* C14H40N12O12Pt2 (P-1): r²SCAN+rVV10 NN N–H separation 1.02 angstrom, NN C–H separation 1.09 angstrom, NN O–N separation 1.24 angstrom, NN Pt–N separation 2.02 angstrom
* Ag6F5 (C2/m): DFT-r2SCAN NN Ag–F separation 2.39 angstrom
* Bi1 Ir1 Sr4 (C2/c, monoclinic): DFT-r2SCAN NN Sr–Ir separation 3.07 angstrom, NN Sr–Bi separation 3.47 angstrom
* Br8 Cd1 Rb6 (Fm3̄m, cubic): r²SCAN+rVV10 NN Cd–Br separation 2.82 angstrom, NN Rb–Br separation 3.38 angstrom
* Ni4 Sc1 Sn1 (F4̄3m, cubic): DFT-r2SCAN distance between nearest nickel atoms 2.42 angstrom, NN Ni–Sn separation 2.83 angstrom, NN Sc–Ni separation 2.83 angstrom
* As2 Au2 K1 Li2 (R3̄m, rhombohedral): DFT-r2SCAN NN Au–As separation 2.54 angstrom, NN Li–Au separation 2.72 angstrom, NN K–As separation 3.49 angstrom
* Ge1 Nb1 Ru2 (I4/mmm, tetragonal): DFT-r2SCAN NN Ru–Ge separation 2.69 angstrom, NN Ru–Nb separation 2.69 angstrom
* Pb4 S4 Sn1 Te1 (R3m, rhombohedral): r²SCAN+rVV10 NN Sn–S separation 2.91 angstrom, NN Pb–S separation 2.97 angstrom, NN Sn–Te separation 3.12 angstrom